1. HfNF in F-43m: rSCAN G_VRH 96.66 GPa, aggregate Young's modulus Y (VRH) 255.4 GPa, stiffness matrix element C11 504.8 GPa, stiffness matrix element C12 104.2 GPa, stiffness matrix element C44 56.52 GPa
2. MnFeNi6 in P4/mmm: MACE-MPA-0 (machine-learned potential) G_VRH 99.38 GPa, aggregate Young's modulus Y (VRH) 255.3 GPa, stiffness matrix element C11 289.1 GPa, stiffness matrix element C12 151.0 GPa, stiffness matrix element C13 153.3 GPa, stiffness matrix element C33 282.5 GPa
3. lead monosulfide (PbS) in Pnma, constrained to the SnS lattice: rVV10 (remark: doubtful) G_VRH 32.53 GPa, aggregate Young's modulus Y (VRH) 84.18 GPa, ν (Hill average) 0.294; vs measured: unstrained PbS (galena, Fm-3m): shear modulus 31.9 GPa (single crystal, 298 K), Young's modulus 83.3 GPa (isotropic mean value for mineral); unstrained PbS (rock salt, Fm-3m): Poisson's ratio 0.28 (ultrasonic sound velocity)
4. Ti2FeSeS2 in C2: PET-OMat-S (machine-learned potential) G_VRH 47.29 GPa, aggregate Young's modulus Y (VRH) 121.8 GPa
5. Ta5SiC6 in P31m: MACE-MPA-0 (machine-learned potential) G_VRH 63.10 GPa, aggregate Young's modulus Y (VRH) 172.3 GPa, stiffness matrix element C11 272.6 GPa, stiffness matrix element C12 213.6 GPa, stiffness matrix element C13 132.7 GPa, stiffness matrix element C33 419.3 GPa
6. Ge3Si3N8 in R3: SevenNet-l3i5 (machine-learned potential) G_VRH 118.3 GPa, aggregate Young's modulus Y (VRH) 299.1 GPa, stiffness matrix element C11 401.4 GPa, stiffness matrix element C12 133.0 GPa, stiffness matrix element C13 102.4 GPa, stiffness matrix element C33 427.4 GPa
7. Cu6PdSn in P4/mmm: SevenNet-l3i5 (machine-learned potential) G_VRH 35.22 GPa, aggregate Young's modulus Y (VRH) 97.19 GPa, stiffness matrix element C11 179.3 GPa, stiffness matrix element C12 108.1 GPa, stiffness matrix element C13 122.2 GPa, stiffness matrix element C33 148.8 GPa
8. Mn2NiO3 in P-3m1: PBE G_VRH 53.10 GPa, aggregate Young's modulus Y (VRH) 143.5 GPa, stiffness matrix element C11 256.0 GPa, stiffness matrix element C12 137.3 GPa, stiffness matrix element C13 115.9 GPa, stiffness matrix element C33 209.2 GPa
9. HfNbN2 in P3m1: MACE-MPA-0 (machine-learned potential) (remark: doubtful: it relaxed to a cell whose proportions differ from the given one's by over 8%) G_VRH 38.65 GPa, aggregate Young's modulus Y (VRH) 109.0 GPa, stiffness matrix element C11 269.9 GPa, stiffness matrix element C12 177.9 GPa, stiffness matrix element C13 184.2 GPa, stiffness matrix element C33 213.6 GPa
10. Al6Se5S in Cm: PET-OMat-S+D3(BJ) (machine-learned potential) G_VRH 16.80 GPa, aggregate Young's modulus Y (VRH) 41.85 GPa, ν (Hill average) 0.245
11. Cu2CrO4 in C2/c: MACE-MPA-0 (machine-learned potential) G_VRH 36.35 GPa, aggregate Young's modulus Y (VRH) 100.8 GPa, ν (Hill average) 0.387, isotropic aggregate VP 5.954 km/s, transverse acoustic velocity vT in polycrystalline form 2.560 km/s, θD from elastic constants 394.6 K
12. Zr2TaNbN4 in Pmm2: SevenNet-0 (machine-learned potential) G_VRH 105.3 GPa, aggregate Young's modulus Y (VRH) 283.2 GPa, ν (Hill average) 0.344, isotropic aggregate VP 6.931 km/s, transverse acoustic velocity vT in polycrystalline form 3.378 km/s, θD from elastic constants 500.3 K
13. MnVSb2 in P-3m1: PET-OMat-S (machine-learned potential) G_VRH 33.16 GPa, aggregate Young's modulus Y (VRH) 85.31 GPa, stiffness matrix element C11 98.07 GPa, stiffness matrix element C12 69.78 GPa, stiffness matrix element C13 41.83 GPa, stiffness matrix element C33 99.57 GPa
14. ZrNbF6 in Fm-3m: MACE-MPA-0 (machine-learned potential) G_VRH 21.82 GPa, aggregate Young's modulus Y (VRH) 59.83 GPa, stiffness matrix element C11 192.9 GPa, stiffness matrix element C12 19.72 GPa, stiffness matrix element C44 4.06 GPa, ω_max(Γ) of the simulation cell 475.1 cm⁻¹
15. Cu2HgTiTe4 in I-42m: PET-MAD-S 1.6 (machine-learned potential) G_VRH 12.65 GPa, aggregate Young's modulus Y (VRH) 35.09 GPa, stiffness matrix element C11 60.91 GPa, stiffness matrix element C12 45.88 GPa, stiffness matrix element C13 46.77 GPa, stiffness matrix element C33 65.48 GPa
16. Mn3FeGe4 in R3: MACE-MPA-0 (machine-learned potential) G_VRH 71.38 GPa, aggregate Young's modulus Y (VRH) 175.5 GPa, stiffness matrix element C11 203.5 GPa, stiffness matrix element C12 62.07 GPa, stiffness matrix element C13 59.13 GPa, stiffness matrix element C33 203.8 GPa
17. B20 ruthenium monosilicide: PBE G_VRH 100.6 GPa, aggregate Young's modulus Y (VRH) 259.9 GPa, stiffness matrix element C44 135.3 GPa, transverse acoustic velocity vT in polycrystalline form 3.529 km/s, θD from elastic constants 495.1 K
18. Sr2ZrHfO6 in Pmm2: SevenNet-l3i5 (machine-learned potential) G_VRH 65.43 GPa, aggregate Young's modulus Y (VRH) 170.5 GPa, ν (Hill average) 0.303, isotropic aggregate VP 6.127 km/s, transverse acoustic velocity vT in polycrystalline form 3.256 km/s, θD from elastic constants 443.6 K
19. InAlSb2 in R3m, constrained to the GaAlSb2 lattice: PBE G_VRH 23.71 GPa, aggregate Young's modulus Y (VRH) 63.42 GPa, stiffness matrix element C11 101.7 GPa, stiffness matrix element C12 48.88 GPa, stiffness matrix element C13 44.08 GPa
20. wurtzite carborundum, wurtzite input cell: PET-OMat-S (machine-learned potential) G_VRH 186.4 GPa, aggregate Young's modulus Y (VRH) 431.0 GPa, relative energy E_rel (reference: Imm2 structure) -335.8 meV atom⁻¹; vs measured: SiC (phase not stated): Young's modulus 430 GPa; SiC (α, P63mc): shear modulus 165 GPa
21. pyrite-type ruthenium ditelluride: PET-OMat-S (machine-learned potential) G_VRH 75.38 GPa, aggregate Young's modulus Y (VRH) 184.9 GPa, stiffness matrix element C11 237.3 GPa, stiffness matrix element C12 50.18 GPa, stiffness matrix element C44 65.22 GPa, ν (Hill average) 0.226
22. zincblende indium mononitride: PET-OMat-S (machine-learned potential) G_VRH 55.29 GPa, aggregate Young's modulus Y (VRH) 143.8 GPa, stiffness matrix element C11 162.4 GPa, stiffness matrix element C12 98.49 GPa, stiffness matrix element C44 79.79 GPa, ν (Hill average) 0.300
23. KSnAsCl2 in P-6m2: PET-OMat-S (machine-learned potential) G_VRH 5.98 GPa, aggregate Young's modulus Y (VRH) 16.10 GPa, stiffness matrix element C11 23.72 GPa, stiffness matrix element C12 16.99 GPa, stiffness matrix element C13 8.47 GPa, stiffness matrix element C33 42.87 GPa
24. Pb3C2Ge in P3m1: PET-MAD-S 1.6 (machine-learned potential) G_VRH 27.14 GPa, aggregate Young's modulus Y (VRH) 70.59 GPa, stiffness matrix element C11 96.89 GPa, stiffness matrix element C12 37.40 GPa, stiffness matrix element C13 39.52 GPa, stiffness matrix element C33 105.0 GPa